Calculated properties

- I-copper tungsten selenide, free carriers (electrons): HSE06 with spin–orbit coupling Seebeck coefficient at 900 K (doping 1e+18 per cm³) -810 μV/K, Seebeck coefficient at 900 K (doping 1e+19 per cm³) -612 μV/K, Seebeck coefficient at 900 K (doping 1e+20 per cm³) -414 μV/K, Seebeck coefficient at 900 K (doping 1e+21 per cm³) -221 μV/K